DFT results

We ran r2SCAN+rVV10 on the reaction O-H* + SiH3(NEt2) → O-SiH3* + HNEt2 (first ligand exchange) on α-cristobalite SiO2(101) with a single-silanol density of 4.9 nm⁻² (1.63 nm² supercell) (remark: charges from the smooth valence density) and found that its Bader charge of the reacting O atom at the transition state is -1.56 e, its Bader charge of the reacting H atom at the transition state is 0.55 e, its Bader charge of the reacting Si atom at the transition state is 2.70 e and its Bader charge of the reacting N atom at the transition state is -1.43 e.